compound & space group & case & method & remark & result \\
\hline
amorphous Ga-Zn oxide (Ga:Zn = 5:1) & - & Ga atom (bonded to 5 O; 3.97 Å from the defect) at interstitial H (charge -1; as a hydroxyl; nearest metals Ga at 2.4 Å, Ga at 2.5 Å, Ga at 2.6 Å, Ga at 3.1 Å and Ga at 3.2 Å) & DFT (r2SCAN) & not checked against measurements; a learned potential made the glass; metals trap two of the electrons; includes a lasting rearrangement of the glass; without the cell's charged background, about 0.2 eV higher per unit of positive charge; with the core hole its sign may differ & initial-state contribution to the Ga 1s binding energy shift from the average over Ga atoms in the defect-free film 0.19 eV; initial-state Ga 1s core-level binding energy shift relative to the same atom in the defect-free structure -0.04 eV \\
AlN (aluminum nitride) & - & Li_{Al}–Y_{Al} complex, charge -1, spin 1/2, about Cs symmetry & DD-PBE0 on HSE06 geometries & - & net unpaired spin on all aluminum atoms combined 0.01 electrons; net unpaired spin on all lithium atoms combined 0.01 electrons; net unpaired spin on all nitrogen atoms combined 0.96 electrons; net unpaired spin on all yttrium atoms combined 0.02 electrons \\
low quartz (silicon dioxide) & - & Ga_{Si}–Hᵢ complex, in its lowest form at each charge & DD-r2SCAN & not checked against measurements & relaxation volume of the defect with charge +1, electron chemical potential at the VBM 8.3 Å^3; relaxation volume ΔV_rel of the +1 charge state, Fermi energy at the conduction band edge 29.0 Å^3 \\
cubic boron arsenide & - & Cr_{B}, net spin 2 μB at charge +1 and 3 μB at charge 0 & hybrid DFT (HSE06) & may be a broken-symmetry spin state; such values missed their lab check & emission linewidth at 0 K for electron capture by the +1 charge state 0.12 eV \\
MoCp(NO) adsorbed on Mo(111) & - & - & rev-vdW-DF2 & some starts fell apart, so it may be short-lived & molybdenum–nitrogen bond length in the adsorbate 2.08 Å; molybdenum–oxygen bond length in the adsorbate 2.11 Å; nitrogen–oxygen bond length in the adsorbate 1.48 Å \\
a (111) superlattice of perovskite SrZrO3 and BaZrO3 & - & 1 and 1 cation planes in turn, stress-free, space group Pmn21, pseudocubic axes a ≤ b ≤ c, single domain at 0 K and fixed strain & r2SCAN+rVV10 with PBEsol's Born charges and ε∞ & not checked against measurements; the cell is polar, so this may be a frozen ferroelectric's response & lowest principal static dielectric constant 34.4; principal static dielectric constant ε2 (ε1 ≤ ε2 ≤ ε3) 39.1; maximum principal static relative permittivity 45.4 \\
bixbyite In2O3 & Ia-3 & B on O's site, charge +5, B relaxed off the site, like an interstitial beside a vacancy, no free-carrier scattering, 1e20 defects/cm³ & PBEsol (partly with r2SCAN force constants) + T-matrix and Boltzmann transport & the same calculation in r2SCAN missed its lab check on dopants that give free carriers & κ_lat at 300 K with the defects modeled as pure mass disorder 12.8 W/(m·K) \\
Zn-substituted Si (Fd-3m, dopant site fraction 3.12%, dopant density 1.5×10²¹ cm⁻³) & - & periodic array of neutral dopants, at the undoped r2SCAN lattice, no spin-orbit coupling & TASK on r2SCAN geometries & not checked against measurements & valence band maximum relative to the Fermi level in the undoped crystal with the same hole density and a uniform neutralising background 0.669 eV \\